Hf4Pt4Zn3Cd [P-1], -1.2% biaxial strain in the (010) plane by r²SCAN -> largest Zn–ligand distance in the first coordination shell 3.250 Å, lattice strain perpendicular to the (010) planes 1.104 %
MnFeZn4 [Immm] by PBEsol -> largest Zn–ligand distance in the first coordination shell 2.733 Å
Zn3PbSSe3 [Pmm2], +1% [010] uniaxial strain by HSE06 -> largest Zn–ligand distance in the first coordination shell 2.698 Å